r2SCAN+rVV10 run on GeH₄ in R3, #146 finished: total magnetic moment per atom = 0.00 μB per atom